crystal & case & theory & remark & total energy difference with respect to the polar Pca2_1 polymorph [meV per formula unit] \\
\hline
Fe-doped orthorhombic Pbcn HfO$_2$ with 18.8% of cation sites doped and charge-compensating O vacancies on 4.69% of O sites & 0 GPa, Hf$_{26}$Fe$_6$O$_{61}$ quasirandom supercell, single configuration & HSE06 on r2SCAN+rVV10 geometries & not checked against measurements & -17.3 \\
non-polar orthorhombic (Pbcn) Hf0.5Zr0.5O2 & stress-free, one quasi-random Hf16Zr16O64 cell & HSE06 on r2SCAN+rVV10 geometries & not checked against measurements & 19.5 \\
tetragonal (P42/nmc) HfO$_2$ doped with 12.5 at.% Te (cation basis) & 0 GPa, Hf$_{28}$Te$_4$O$_{64}$ quasirandom supercell, single configuration & DFT-LDA & the same calculation in r2SCAN+rVV10 missed its lab check; the tetragonal cell is distorted, and is tetragonal only on average & 75.2 \\
non-polar orthorhombic (Pbcn) Hf0.5Zr0.5O2 with S on 3.12% of the anion sites & stress-free, one quasi-random Hf16Zr16O62S2 cell & HSE06 on r2SCAN+rVV10 geometries & not checked against measurements & -15.2 \\
antipolar Pbca phase of ZrO$_2$ with 12.5% cation-site Al and 6.25% anion-site F substitution & 0 GPa, Zr$_{28}$Al$_4$O$_{60}$F$_4$ quasirandom supercell, single configuration & HSE06 on r2SCAN+rVV10 geometries & not checked against measurements; the polar phase is strongly distorted; a more distorted form of the stress-free polar phase is lower & 17.7 \\
Pb-doped antipolar orthorhombic Pbca ZrO$_2$ with 9.38% Pb on the cation sites and 4.69% charge-compensating O vacancies on the O sites & 0 GPa, Zr$_{29}$Pb$_3$O$_{61}$ quasirandom supercell, single configuration & r2SCAN meta-GGA & not checked against measurements & -4.0 \\
tetragonal P42/nmc HfO$_2$ co-doped with Y on 6.25% of cation sites and F on 3.12% of anion sites & 0 GPa, Hf$_{30}$Y$_2$O$_{62}$F$_2$ quasirandom supercell, single configuration & HSE06 on r2SCAN+rVV10 geometries & the same calculation in r2SCAN+rVV10 missed its lab check; the tetragonal cell is distorted, and is tetragonal only on average & 63.7 \\
dual cation-doped m-ZrO$_2$ (P21/c) with Al on 3.12% and Ga on 3.12% of cation sites and charge-compensating vacancies on 1.56% of O sites & 0 GPa, Zr$_{30}$AlGaO$_{63}$ quasirandom supercell, single configuration & HSE06 on r2SCAN+rVV10 geometries & not checked against measurements & -61.6 \\
P42/nmc ZrO$_2$ containing 6.25 cation% Ga, 6.25 cation% Sc and compensating vacancies on 3.12% of O sites & 0 GPa, Zr$_{28}$Ga$_2$Sc$_2$O$_{62}$ quasirandom supercell, single configuration & GGA-PBEsol & the same calculation in r2SCAN+rVV10 missed its lab check; the polar phase is strongly distorted & -32.8 \\
antipolar o-Hf$_{0.25}$Zr$_{0.75}$O$_2$ (Pbca) with uncompensated V_O on 4.69% of O sites & 0 GPa, Zr$_{24}$Hf$_8$O$_{61}$ quasirandom supercell, single configuration & r2SCAN+rVV10 & not checked against measurements & -18.8 \\
dual cation-doped m-Hf$_{0.5}$Zr$_{0.5}$O$_2$ (P21/c) with La on 12.5% and Si on 6.25% of cation sites and charge-compensating vacancies on 3.12% of O sites & 0 GPa, Hf$_{13}$Zr$_{13}$La$_4$Si$_2$O$_{62}$ quasirandom supercell, single configuration & r2SCAN meta-GGA & not checked against measurements & 9.1 \\
monoclinic (P21/c) ZrO2 with Al on 3.12% of the cation sites and Ta on 3.12% of the cation sites & stress-free, one quasi-random Zr30AlTaO64 cell & GGA-PBEsol & not checked against measurements & -54.4 \\
ZrO$_2$:Sc,Nb (3.12 and 3.12 cat%, respectively) in the monoclinic P21/c phase & 0 GPa, Zr$_{30}$ScNbO$_{64}$ quasirandom supercell, single configuration & r2SCAN meta-GGA & not checked against measurements & -51.0 \\
Be-substituted m-phase ZrO$_2$ (P21/c) with a Be cation fraction of 9.38% and a compensating O-vacancy fraction of 4.69% & 0 GPa, Zr$_{29}$Be$_3$O$_{61}$ quasirandom supercell, single configuration & DFT-LDA & not checked against measurements; a more distorted form of the stress-free polar phase is lower & -51.3 \\
Sm-doped antipolar orthorhombic Pbca Hf$_{0.5}$Zr$_{0.5}$O$_2$ with 12.5% Sm on the cation sites and 3.12% charge-compensating O vacancies on the O sites & 0 GPa, Hf$_{14}$Zr$_{14}$Sm$_4$O$_{62}$ quasirandom supercell, single configuration & r2SCAN+rVV10 & not checked against measurements; the polar phase is strongly distorted & -1.3 \\
non-polar orthorhombic (Pbcn) HfO2 with Al on 6.25% of the cation sites and compensating vacancies on 1.56% of the O sites & stress-free, one quasi-random Hf30Al2O63 cell & r2SCAN meta-GGA & not checked against measurements & 14.4 \\
tetragonal P42/nmc Hf$_{0.5}$Zr$_{0.5}$O$_2$ co-doped with La on 12.5% of cation sites and F on 6.25% of anion sites & 0 GPa, Hf$_{14}$Zr$_{14}$La$_4$O$_{60}$F$_4$ quasirandom supercell, single configuration & DFT-LDA & the same calculation in r2SCAN+rVV10 missed its lab check; the tetragonal cell is distorted, and is tetragonal only on average & 4.1 \\
Er-doped antipolar orthorhombic Pbca ZrO$_2$ with 12.5% Er on the cation sites and 3.12% charge-compensating O vacancies on the O sites & 0 GPa, Zr$_{28}$Er$_4$O$_{62}$ quasirandom supercell, single configuration & HSE06 on r2SCAN+rVV10 geometries & not checked against measurements; a more distorted form of the stress-free polar phase is lower & -12.0 \\
La-substituted m-phase ZrO$_2$ (P21/c) with a La cation fraction of 12.5% and a compensating O-vacancy fraction of 3.12% & 0 GPa, Zr$_{28}$La$_4$O$_{62}$ quasirandom supercell, single configuration & r2SCAN meta-GGA & not checked against measurements; the polar phase is strongly distorted & -8.5 \\
antipolar orthorhombic (Pbca) HfO2 with Al on 12.5% of the cation sites and compensating vacancies on 3.12% of the O sites, with the dopants clustered on neighbouring sites & supercell of Hf$_{28}$Al$_4$O$_{62}$, σ$_{ij}$ = 0 for all components & r2SCAN meta-GGA & not checked against measurements & -5.1 \\
tetragonal (P42/nmc) Hf0.5Zr0.5O2 with In on 12.5% of the cation sites and compensating vacancies on 3.12% of the O sites & stress-free, one quasi-random Hf14Zr14In4O62 cell & HSE06 on r2SCAN+rVV10 geometries & the same calculation in r2SCAN+rVV10 missed its lab check & 12.2 \\
t-Hf$_{0.5}$Zr$_{0.5}$O$_2$:Ca (P42/nmc) with 3.12% Ca on the cation sublattice and 1.56% charge-compensating V_O on the O sublattice & 0 GPa, Zr$_{16}$Hf$_{15}$CaO$_{63}$ quasirandom supercell, single configuration & DFT-LDA & the same calculation in r2SCAN+rVV10 missed its lab check & 20.0 \\
t-Hf$_{0.5}$Zr$_{0.5}$O$_2$:Sb (P42/nmc) with 6.25% Sb on the cation sublattice and 1.56% charge-compensating V_O on the O sublattice & 0 GPa, Hf$_{15}$Zr$_{15}$Sb$_2$O$_{63}$ quasirandom supercell, single configuration & DFT-LDA & the same calculation in r2SCAN+rVV10 missed its lab check; the tetragonal cell is distorted, and is tetragonal only on average & 12.3 \\
t-Hf$_{0.5}$Zr$_{0.5}$O$_2$:Gd (P42/nmc) with 12.5% Gd on the cation sublattice and 3.12% charge-compensating V_O on the O sublattice & 0 GPa, Hf$_{14}$Zr$_{14}$Gd$_4$O$_{62}$ quasirandom supercell, single configuration & HSE06 on r2SCAN+rVV10 geometries & the same calculation in r2SCAN+rVV10 missed its lab check; the tetragonal cell is distorted, and is tetragonal only on average; nearer to cubic than to tetragonal & -19.2 \\